* CaRh2B2 in Fddd, #70, (010) surface plane, slab thickness = 4.6 Å: r²SCAN+SOC electron work function 4.2 eV
* ordered Ga0.2Al0.8P0.2As0.8 in Cm, #8: GGA-PBEsol longitudinal sound velocity v_l (polycrystalline) 5.856 km/s, S-wave velocity of the polycrystalline material 3.312 km/s, Debye characteristic temperature from elastic data 389.6 K
* CsAlTe2 in I4/mcm, (100) surface, 4.5 Å film: HSE06 hybrid DFT CBM depth below vacuum 2.4 eV
* InGaZnO4 in R3m, #160, neutral Ag(i) center, relative to the pure elements, supercell of 28 atoms: r2SCAN meta-GGA defect formation energy 5.1 eV
* LaYPS in R3m, #160, neutral V(Y) center, supercell size: 52 atoms: r²SCAN+SOC near-Fermi-level density of states (DOS, window half-width ≈ 0.4 eV) 0.300 states/eV per atom
* SC16 GaAs in Pa-3, #205, P(Ga) center, site fraction 1/16: PET-OMAD-S+D3(BJ) (machine-learned potential) substitutional energy 1.2 eV
* Sc4RhPt2Zn in R-3m, (10-10) surface, 6.6 Å film: HSE06 hybrid DFT electron work function 3.3 eV
* hexagonal WSi2 in P6222, Au substituting for W, 1 in 9: rev-vdW-DF2 (remark: doubtful: it includes the strain energy of another functional's geometry) substitutional energy 3.8 eV
* W2FeB2 in P4/mbm: r2SCAN meta-GGA magnetic moment 0.4 μ_B/atom
* Mg2InSbN4 in Pmn21, #31: DFT-LDA calculated maximum bandgap in the neighbourhood of the Fermi energy 1.107 eV, calculated energy separation between the highest filled and lowest empty states 1.107 eV
* In4N2PAs in P3m1, #156, Ge(P) center, site fraction 1/4: GGA-PBEsol substitutional energy 1.2 eV
* FePtPd3Ni3 in P-4m2, #115, neutral Pt(Pd) center (next to 2 Fe, 6 Ni, 2 Pd and 2 Pt), relative to the pure elements, supercell of 32 atoms: r2SCAN meta-GGA defect formation energy -0.3 eV
* ordered Hf0.5Ti2.5VN2 in Pm, #6: HSE06 hybrid DFT ΔH_f -1.3 eV per atom
* Zr2V3Ir in R-3m, #166: HSE06 hybrid DFT elastic tensor component C44 97.75 GPa, Poisson's ratio (Hill) 0.311
* Cd7ZnS8 in Imm2, neutral Cd vacancy (site 4 of 4), 32-atom cell, from the pure elements: HSE06 hybrid DFT (remark: doubtful: it includes the strain energy of another functional's geometry) defect formation energy 3.9 eV
* Rb3Na2AuSb2 in R-3m, #166: PET-MAD-S 1.6 (machine-learned potential) VRH shear modulus G 9.51 GPa, Hill-averaged Young's modulus 24.48 GPa, elastic tensor component C11 33.91 GPa, elastic tensor component C12 13.33 GPa, elastic tensor component C13 8.55 GPa, elastic tensor component C33 43.83 GPa